DFT results

According to r2SCAN molecular dynamics, the recoil ejection of F from the surface of TiN(100) after 8.4 per nm² N-to-3 F replacements on the bare surface (PKA: outermost F with 1 F–Ti bond to the surface, direction: outward normal, cell: 0.71 nm², temperature: 0 K) (remark: not checked against measurements; the fragment may still share charge with the slab where its flight was stopped) has an outward kinetic energy of escaped fluorine (estimated, 7.522 eV recoil) of 0.17 eV.